First-principles data

HSE06 run on Au5Ta(110) surface (P4/mmm), t_film = 8.2 Å finished: calculated band gap = 0.00 eV
HISS run on BaCdS2 (Pnma), (001) surface, 6.9 Å film finished: calculated band gap = 3.56 eV
HSE06 run on Ta10Nb, (001) film, about 7 Å thick ({510} on the underlying cubic axes), with W for the outermost Ta finished: calculated band gap = 0.00 eV
HSE06 run on BrHORb2(010) surface (P21/m), t_film = 6.6 Å finished: calculated band gap = 4.17 eV
HISS run on Ag4Zn3 (I4/mmm) finished: calculated band gap = 0.00 eV
r²SCAN run on CsOsNO3 (Pnma), (010) surface, 3.6 Å film finished: calculated band gap = 3.56 eV
vdW-DF-cx run on Pt4V(101) surface (I4/m), t_film = 9.8 Å finished: calculated band gap = 0.00 eV
GGA-PBEsol run on AlIn4Sb5(100) surface (I-4m2), t_film = 9.1 Å finished: calculated band gap = 0.71 eV
r²SCAN run on NbRu2Zr (Fm-3m) finished: calculated band gap = 0.00 eV
HSE03 run on Pt2Ti3V3 (R32) finished: calculated band gap = 0.00 eV
GGA-PBEsol run on IrRhTa(10-10) surface (P63/mmc), t_film = 3.8 Å finished: calculated band gap = 0.00 eV
LDA run on AgCuIn2Ni2 (P3m1) finished: calculated band gap = 0.00 eV
HSE06 run on As2Pd7Sb2Zn (I4/mmm) finished: calculated band gap = 0.00 eV
r2SCAN+rVV10 run on CrN3TiZr(110) surface (I4mm), t_film = 4.3 Å finished: calculated band gap = 0.00 eV
HISS run on Ba7CaPb16 (Pm) finished: calculated band gap = 0.17 eV
HSE03 run on In3Te(110) surface (P4/mmm), t_film = 8.3 Å finished: calculated band gap = 0.00 eV